Task: estimate the r2SCAN+rVV10 on rev-vdW-DF2 geometries result for an ordered monolayer of the carboxylic acid C7HF5O2 (R-COOH → RCOO* + H*, R = pentafluorophenyl, H* on a surface anion) on bare rutile TiO2(110) (2.09 molecules per nm², 2 per cell) (remark: not checked against measurements; sensitive to the slab's thickness).
Answer: reaction energy per molecule (from the uncoated surface and the gas, negative if favourable) -2.43 eV